First-principles data

Calculations on SiTe4 [P-4] with r2SCAN yield a ΔEf of 0.03 eV atom⁻¹. Calculations on LiScSiO4 [Pmn21] with r2SCAN yield a ΔEf of -2.99 eV atom⁻¹.